Simulation summary

Hf2RhGe in P2_1/m by r2SCAN meta-GGA => number of 5d electrons per hafnium atom in filled states 2.9, centroid of the occupied Hf 5d PDOS (EF = 0) -2.60 eV, number of 4d electrons per rhodium atom in filled states 8.2, centroid of the occupied Rh 4d PDOS (EF = 0) -3.34 eV, number of 4s electrons per germanium atom in filled states 1.3, centroid of the occupied Ge 4s PDOS (EF = 0) -9.36 eV
Co2Zn3Si in Fd-3m by r2SCAN meta-GGA => number of 3d electrons per cobalt atom in filled states 8.2, centroid of the occupied Co 3d PDOS (EF = 0) -2.01 eV, number of 3d electrons per zinc atom in filled states 10, centroid of the occupied Zn 3d PDOS (EF = 0) -7.64 eV, number of 3p electrons per silicon atom in filled states 3.3, centroid of the occupied Si 3p PDOS (EF = 0) -4.96 eV
Rb3Sc3HfS8 in R-3m by r2SCAN+rVV10 => number of 4p electrons per rubidium atom in filled states 6.0, occupied Rb 4p band centre relative to the VBM -10.57 eV, number of 3d electrons per scandium atom in filled states 1.6, number of 5d electrons per hafnium atom in filled states 2.6, number of 3p electrons per sulfur atom in filled states 4.9, occupied S 3p band centre relative to the VBM -1.98 eV
Zr in P6_3/mmc by r2SCAN meta-GGA => number of 4d electrons per zirconium atom in filled states 3.1, centroid of the occupied Zr 4d PDOS (EF = 0) -1.43 eV
Sr8AsP3I4 in R-3m by r2SCAN+rVV10 => number of 4s electrons per arsenic atom in filled states 1.8, occupied As 4s band centre relative to the VBM -8.62 eV, number of 4p electrons per arsenic atom in filled states 5.0, occupied As 4p band centre relative to the VBM -0.48 eV, number of 3p electrons per phosphorus atom in filled states 5.0, occupied P 3p band centre relative to the VBM -0.56 eV
BaNiSi in P4/nmm by r2SCAN+rVV10 => number of 5p electrons per barium atom in filled states 6.0, centroid of the occupied Ba 5p PDOS (EF = 0) -13.90 eV, number of 3d electrons per nickel atom in filled states 8.9, centroid of the occupied Ni 3d PDOS (EF = 0) -2.33 eV, number of 3p electrons per silicon atom in filled states 3.5, centroid of the occupied Si 3p PDOS (EF = 0) -2.83 eV
Ag3SnTe4 in I-42m by r2SCAN+rVV10 => number of 4d electrons per silver atom in filled states 9.8, centroid of the occupied Ag 4d PDOS (EF = 0) -4.04 eV, number of 5s electrons per tin atom in filled states 1.4, centroid of the occupied Sn 5s PDOS (EF = 0) -7.96 eV, number of 5p electrons per tin atom in filled states 2.2, number of 5s electrons per tellurium atom in filled states 1.8
CrMo2Te6 in C2/m by r2SCAN+rVV10 => number of 5p electrons per tellurium atom in filled states 4.2, centroid of the occupied Te 5p PDOS (EF = 0) -3.02 eV
CsNbV2O8 in P2_1/m by r2SCAN meta-GGA => number of 2p electrons per oxygen atom in filled states 4.8, occupied O 2p band centre relative to the VBM -1.99 eV
SrMgRu2O8 in P-3m1 by r2SCAN meta-GGA => number of 4d electrons per ruthenium atom in filled states 5.4, occupied Ru 4d band centre relative to the VBM -5.80 eV, number of 2p electrons per oxygen atom in filled states 4.9, occupied O 2p band centre relative to the VBM -3.96 eV
CoRhIr in Imm2 by r2SCAN meta-GGA => number of 3d electrons per cobalt atom in filled states 7.6, centroid of the occupied Co 3d PDOS (EF = 0) -2.61 eV, number of 4d electrons per rhodium atom in filled states 8.2, centroid of the occupied Rh 4d PDOS (EF = 0) -3.34 eV, number of 5d electrons per iridium atom in filled states 7.9, centroid of the occupied Ir 5d PDOS (EF = 0) -3.67 eV
Ca5ScMg6 in Immm by r2SCAN meta-GGA => number of 3d electrons per scandium atom in filled states 2.1, centroid of the occupied Sc 3d PDOS (EF = 0) -0.77 eV